## (0001) SbTe surface in P-3m1
r2SCAN+rVV10 results
ionization energy: 4.5 eV

## Ca2PbN2 in P42/mbc, (001) surface
DFT (r2SCAN) results
ionization energy: 3.8 eV

## (102) Cd3HgTe4 surface in I-42m
DFT (r2SCAN) results
ionization energy: 5.4 eV

## (2-1-12) BaGeTeO6 surface in P312
r2SCAN+rVV10 results
ionization energy: 6.6 eV

## Ba2Ir3O8 in C2/m, (100) surface
DFT (r2SCAN) results
ionization energy: 1.6 eV

## (100) thiospinel Sc2MnS4 surface
DFT (r2SCAN) results
ionization energy: 6.0 eV

## (110) SnBa2S4 surface in P21/c
DFT (r2SCAN) results
ionization energy: 4.7 eV

## (010) ZnMg3Se4 surface in Pmn21
DFT (r2SCAN) results
ionization energy: 6.4 eV

## (0001) tin sesquioxide surface in R-3
DFT (r2SCAN) results
ionization energy: 5.7 eV

## (100) cristobalite-type boron arsenate surface
DFT (r2SCAN) results
ionization energy: 9.0 eV

## (021) CdMg3S4 surface in Cmmm
r2SCAN+rVV10 results
ionization energy: 5.5 eV

## Mg2ZnSe2S in Cmc21, (110) surface
DFT (r2SCAN) results
ionization energy: 6.5 eV

## (100) Zn2MgS3 surface in Cmc21
r2SCAN+rVV10 results
ionization energy: 6.8 eV

## (100) InCuGeS4 surface in I-4
DFT (r2SCAN) results
ionization energy: 6.0 eV

## (001) Ba3Si2As4 surface in C2/c
r2SCAN+rVV10 results
ionization energy: 3.9 eV

## (0001) Cu3CsS2 surface in P-3m1
DFT (r2SCAN) results
ionization energy: 2.7 eV

## (001) LaKSiSe4 surface in P21
DFT (r2SCAN) results
ionization energy: 4.4 eV

## (102) NbKN2 surface in Pbca
DFT (r2SCAN) results
ionization energy: 3.0 eV

## (001) LiKS surface in P4/nmm
r2SCAN+rVV10 results
ionization energy: 2.8 eV

## (010) In4HgSe3 surface in Pmn21
DFT (r2SCAN) results
ionization energy: 4.2 eV

## AgMg2AlS4 in I-42m, (102) surface
DFT (r2SCAN) results
ionization energy: 5.8 eV

## Hg3ZnTe4 in I-42m, (001) surface
r2SCAN+rVV10 results
ionization energy: 5.3 eV

## BaLaCuS3 in Cmcm, (130) surface
DFT (r2SCAN) results
ionization energy: 4.0 eV

## (010) brownmillerite-type In2Sr2O5 surface
DFT (r2SCAN) results
ionization energy: 5.7 eV

## (100) AlYSe3 surface in P21/c
DFT (r2SCAN) results
ionization energy: 6.7 eV

## (211) strontium metasilicate surface in Pm-3m
DFT (r2SCAN) results
ionization energy: 6.0 eV

## (0001) GaKGe surface in P63/mmc
DFT (r2SCAN) results
ionization energy: 0.9 eV

## (110) Sr4SiAs4 surface in P-43n
r2SCAN+rVV10 results
ionization energy: 3.1 eV

## (001) scheelite strontium tungstate surface
DFT (r2SCAN) results
ionization energy: 7.5 eV

## (11-20) InCdSbTe surface in R3m
DFT (r2SCAN) results
ionization energy: 5.1 eV

## (0001) AlGePo surface in R-3m
DFT (r2SCAN) results
ionization energy: 4.7 eV

## KNa2Sb in Fm-3m, (111) surface
r2SCAN+rVV10 results
ionization energy: 2.2 eV